DFT results

We ran DD-r²SCAN on Si(Hf)-V(O) in o-hafnium oxide in Pca2_1, no. 29 (energetically preferred configuration in each charge state) (remark: the supercell may bias an open shell's anisotropy; not checked against measurements) and found that its lowest of the three principal elastic dipole components, charge +1, Fermi level pinned to the VBM (positive = lattice dilation) is -25.1 eV, its intermediate principal value of the elastic dipole tensor (positive = expansive) for charge state +1, Fermi level at the VBM is -15.0 eV and its P1 in the +1 charge state for EF = Ev (elastic dipole principal values ordered P1 ≥ P2 ≥ P3, positive for dilatation of the crystal) is -3.2 eV.
When As(Si)-V(Si) in silicon-I (energetically preferred configuration in each charge state) is calculated with r2SCAN meta-GGA (remark: the spin is unsure), the lowest of the three principal elastic dipole components, charge -1, Fermi level pinned to the VBM (positive = lattice dilation) is -27.0 eV, the intermediate principal value of the elastic dipole tensor (positive = expansive) for charge state -1, Fermi level at the VBM is -7.9 eV and the P1 in the -1 charge state for EF = Ev (elastic dipole principal values ordered P1 ≥ P2 ≥ P3, positive for dilatation of the crystal) is -2.7 eV.